Calculated properties

1. Hf$_2$CS (R-3m, rhombohedral), on the lattice of Hf2CSe: PBEsol+SOC electronic DOS in a window of about ±0.2 eV centered on the Fermi energy 0.337 states/eV per atom, mean magnitude of the group velocity on the Fermi surface 3.602 10⁵ m/s
2. Al$_5$N$_4$As (I-4m2, tetragonal): LDA electronic DOS in a window of about ±0.2 eV centered on the Fermi energy 0.127 states/eV per atom
3. Ag-Cu-In compound Ag$_2$CuIn (P4/mmm, tetragonal): LDA electronic DOS in a window of about ±0.2 eV centered on the Fermi energy 0.277 states/eV per atom, mean magnitude of the group velocity on the Fermi surface 11.88 10⁵ m/s, Hill-averaged shear modulus G$_H$ 31.72 GPa, Young's modulus (Voigt–Reuss–Hill average) 87.97 GPa, elastic tensor component C$_{11}$ 149.5 GPa, elastic tensor component C$_{12}$ 130.4 GPa
4. Ti-Ta-Nb-Ir compound TiTaNbIr (F-43m, cubic), -1.5% biaxial strain in the (001) plane, other dimensions held: r2SCAN+SOC electronic DOS in a window of about ±0.2 eV centered on the Fermi energy 0.692 states/eV per atom, mean magnitude of the group velocity on the Fermi surface 3.752 10⁵ m/s, E$_{strained}$ − E$_{unstrained}$ 11.82 meV atom⁻¹, average in-plane stress (σ$_{xx}$ + σ$_{yy}$)/2 (tensile > 0) -8.179 GPa
5. Ni-Cu-In compound NiCuIn$_4$ (P4/mmm, tetragonal): HSE12s+SOC electronic DOS in a window of about ±0.2 eV centered on the Fermi energy 0.284 states/eV per atom
6. V$_4$AgCuC$_2$ (vanadium silver copper carbide) (P-6m2, hexagonal): PBEsol electronic DOS in a window of about ±0.2 eV centered on the Fermi energy 0.698 states/eV per atom, Hill-averaged shear modulus G$_H$ 79.49 GPa, Young's modulus (Voigt–Reuss–Hill average) 208.4 GPa, elastic tensor component C$_{11}$ 331.9 GPa, elastic tensor component C$_{12}$ 123.0 GPa, elastic tensor component C$_{13}$ 114.7 GPa
7. ScNb4Cu (P4/mmm), on the lattice of ScZr4Cu: r²SCAN electronic DOS in a window of about ±0.2 eV centered on the Fermi energy 1.548 states/eV per atom, Drude ħω_p (rms average over x, y and z) 3.813 eV, in-plane Drude plasma frequency 4.116 eV, ω$_p$ ∥ c 3.122 eV, directionally averaged resistivity–mean free path product 10.33 10⁻¹⁶ Ω m², in-plane ρλ product 8.579 10⁻¹⁶ Ω m²
8. ScBiS (P4/nmm): LDA electronic DOS in a window of about ±0.2 eV centered on the Fermi energy 0.137 states/eV per atom
9. NbNiGe (niobium nickel germanide) (P4/nmm, tetragonal): optB86b-vdW electronic DOS in a window of about ±0.2 eV centered on the Fermi energy 0.853 states/eV per atom
10. Ta3Mn (Cmmm): r²SCAN electronic DOS in a window of about ±0.2 eV centered on the Fermi energy 0.770 states/eV per atom, mean magnitude of the group velocity on the Fermi surface 4.815 10⁵ m/s
11. CaAuCu4 (F-43m): PBEsol electronic DOS in a window of about ±0.2 eV centered on the Fermi energy 0.497 states/eV per atom, Hill-averaged shear modulus G$_H$ 37.23 GPa, Young's modulus (Voigt–Reuss–Hill average) 100.8 GPa, elastic tensor component C$_{11}$ 159.7 GPa, elastic tensor component C$_{12}$ 92.13 GPa, elastic tensor component C$_{44}$ 39.71 GPa
12. Mo-Rh-Pt compound MoRhPt (I4mm, tetragonal): OFR2 electronic DOS in a window of about ±0.2 eV centered on the Fermi energy 0.787 states/eV per atom, mean magnitude of the group velocity on the Fermi surface 4.956 10⁵ m/s
13. Pt (Fm-3m): vdW-DF3-opt1 electronic DOS in a window of about ±0.2 eV centered on the Fermi energy 1.835 states/eV per atom, mean magnitude of the group velocity on the Fermi surface 4.242 10⁵ m/s, Drude ħω_p (rms average over x, y and z) 8.742 eV, directionally averaged resistivity–mean free path product 3.525 10⁻¹⁶ Ω m² [experiment: plasma energy = 5.1 eV]
14. Re-Ir compound ReIr$_5$ (Cmmm, orthorhombic), -1.5% biaxial strain in the (001) plane: OFR2 electronic DOS in a window of about ±0.2 eV centered on the Fermi energy 0.769 states/eV per atom, E$_{strained}$ − E$_{unstrained}$ 14.54 meV atom⁻¹, average in-plane stress (σ$_{xx}$ + σ$_{yy}$)/2 (tensile > 0) -11.07 GPa
15. IrNiCu (I4mm), at 5 GPa: r2SCAN+SOC electronic DOS in a window of about ±0.2 eV centered on the Fermi energy 1.219 states/eV per atom, mean magnitude of the group velocity on the Fermi surface 2.586 10⁵ m/s
16. WRu2Ni (I4/mmm): HISS (remark: doubtful: it relaxed to a cell whose proportions differ from the given one's by over 8%) electronic DOS in a window of about ±0.2 eV centered on the Fermi energy 0.720 states/eV per atom, mean magnitude of the group velocity on the Fermi surface 5.197 10⁵ m/s
17. Mg-Y-Fe compound MgYFe$_4$ (F-43m, cubic): PBEsol+SOC electronic DOS in a window of about ±0.2 eV centered on the Fermi energy 1.109 states/eV per atom, maximum spin magnetic moment on a single atom 2.216 μ_B, maximum absolute site-resolved orbital moment m$_{orb}$ 0.058 μ_B
18. MoSiSb (P4/nmm, tetragonal): SCAN electronic DOS in a window of about ±0.2 eV centered on the Fermi energy 0.601 states/eV per atom
19. TiV$_2$MoS$_6$ (titanium vanadium molybdenum sulfide) (R3, rhombohedral): r²SCAN electronic DOS in a window of about ±0.2 eV centered on the Fermi energy 0.704 states/eV per atom
20. MnCo2Sn (Fm-3m), +3% biaxial strain in the (001) plane: PBEsol electronic DOS in a window of about ±0.2 eV centered on the Fermi energy 0.362 states/eV per atom, mean magnitude of the group velocity on the Fermi surface 4.950 10⁵ m/s, spin polarization near the Fermi level 74.27 %, maximum spin magnetic moment on a single atom 3.188 μ_B, E$_{strained}$ − E$_{unstrained}$ 16.07 meV atom⁻¹, average in-plane stress (σ$_{xx}$ + σ$_{yy}$)/2 (tensile > 0) 6.767 GPa [experiment: unstrained MnCo2Sn (L2_1, Fm-3m): ordered moment = 3.6 μB (for Mn)]
21. YGe$_2$ (yttrium germanide) (P6/mmm, hexagonal), on the lattice of YSi2: HSE06 electronic DOS in a window of about ±0.2 eV centered on the Fermi energy 0.511 states/eV per atom, mean magnitude of the group velocity on the Fermi surface 7.214 10⁵ m/s
22. Co$_3$N (cobalt nitride) (P6$_3$22, hexagonal): HSE06 electronic DOS in a window of about ±0.2 eV centered on the Fermi energy 0.228 states/eV per atom, spin polarization near the Fermi level -83.44 %, maximum spin magnetic moment on a single atom 2.148 μ_B
23. Ag-Cu-Al compound Ag$_2$Cu$_3$Al$_3$ (R32, rhombohedral), on the lattice of Ag2Zn3Al3: r2SCAN+SOC electronic DOS in a window of about ±0.2 eV centered on the Fermi energy 0.307 states/eV per atom
24. Ba-Hg compound BaHg$_2$ (Imma, orthorhombic), on the lattice of BaIn2: PBEsol electronic DOS in a window of about ±0.2 eV centered on the Fermi energy 0.742 states/eV per atom
25. In$_4$NP$_2$As (R3m, rhombohedral), at 4 GPa: LDA electronic DOS in a window of about ±0.2 eV centered on the Fermi energy 0.082 states/eV per atom
26. V2Ga (I4/mmm): AM05 electronic DOS in a window of about ±0.2 eV centered on the Fermi energy 0.932 states/eV per atom, mean magnitude of the group velocity on the Fermi surface 2.638 10⁵ m/s
27. Mn2P (I4/mcm): r²SCAN electronic DOS in a window of about ±0.2 eV centered on the Fermi energy 1.056 states/eV per atom
28. Ca$_2$Pd$_3$Sb (calcium palladium antimonide) (R-3m, rhombohedral): TM electronic DOS in a window of about ±0.2 eV centered on the Fermi energy 0.503 states/eV per atom
29. BaHgAsH (P4/nmm, tetragonal), -0.5% biaxial strain in the (001) plane: PBEsol electronic DOS in a window of about ±0.2 eV centered on the Fermi energy 0.126 states/eV per atom, E$_{strained}$ − E$_{unstrained}$ 0.076 meV atom⁻¹, average in-plane stress (σ$_{xx}$ + σ$_{yy}$)/2 (tensile > 0) -0.198 GPa
30. CuSnS$_3$ (copper tin sulfide) (R-3, rhombohedral): LDA electronic DOS in a window of about ±0.2 eV centered on the Fermi energy 0.691 states/eV per atom
31. In3S (R-3m): PBEsol electronic DOS in a window of about ±0.2 eV centered on the Fermi energy 0.334 states/eV per atom, mean magnitude of the group velocity on the Fermi surface 9.583 10⁵ m/s, Drude ħω_p (rms average over x, y and z) 6.079 eV, ω$_p$ ∥ c 6.257 eV, directionally averaged resistivity–mean free path product 14.09 10⁻¹⁶ Ω m², in-plane ρλ product 14.95 10⁻¹⁶ Ω m²
32. Cd-Ga-Al compound Cd$_2$GaAl$_2$ (P2/m, monoclinic): r²SCAN electronic DOS in a window of about ±0.2 eV centered on the Fermi energy 0.384 states/eV per atom, Drude ħω_p (rms average over x, y and z) 10.17 eV, directionally averaged resistivity–mean free path product 6.748 10⁻¹⁶ Ω m²